Calculated properties

SnZnS2 (Cm) by PBE+D3(BJ) => formation enthalpy -0.55 eV atom⁻¹
VNbTe4, sheet by MACE-MPA-0 (machine-learned potential) => formation enthalpy -0.37 eV atom⁻¹
AuAg2In2 (Aea2) by PBEsol => formation enthalpy 0.03 eV atom⁻¹
Hf2CSi (Pmmn) by PBE => formation enthalpy -0.65 eV atom⁻¹
In2B2N3P (P3m1) by PET-OMat-S (machine-learned potential) (remark: doubtful: it includes the strain energy of another functional's geometry) => formation enthalpy 0.32 eV atom⁻¹
Cd5Se2Te3 (R3m) by PET-MAD-S 1.6 (machine-learned potential) => formation enthalpy -0.64 eV atom⁻¹
Co2AgTi (P-6m2) by PBE => formation enthalpy 0.17 eV atom⁻¹
InPO4 (Cmmm) by r2SCAN => formation enthalpy -1.73 eV atom⁻¹
InGaAsSb (Pmm2) by r2SCAN (remark: doubtful: it includes the strain energy of another functional's geometry) => formation enthalpy -0.28 eV atom⁻¹
hexagonal BaZrSe3 (P63/mmc) by PBE (remark: doubtful: it includes the strain energy of another functional's geometry) => formation enthalpy -1.62 eV atom⁻¹
PbGe2SiO8 (P3m1) by SevenNet-0 (machine-learned potential) => formation enthalpy -1.56 eV atom⁻¹
LaMnPb2 (I4/mmm) by PET-OMat-S (machine-learned potential) (remark: not the ground state) => formation enthalpy -0.20 eV atom⁻¹